Calculated properties

| compound | system | theory | remark | ¹⁷O quadrupole coupling C_Q (eQV_zz/h) [MHz] | asymmetry parameter η of the electric field gradient tensor |
|---|---|---|---|---|---|
| amorphous indium-zinc oxide (1:3 In:Zn) | O atom (bonded to 5 Zn; to 4 Zn without the defect; 3.79 Å from the defect) at an O vacancy holding one H (charge -1; as H on metal; the missing O was bonded to 1 In and 3 Zn; nearest metals Zn at 1.5 Å, Zn at 1.8 Å, In at 2.0 Å, Zn at 2.5 Å and Zn at 3.1 Å) | DFT (r2SCAN) | such values missed their lab check; a learned potential made the glass; it may ionize in a larger cell; metals trap two of the electrons, and in HSE06 such forms are almost never as stable as charge +1 | 1.92 | 0.87 |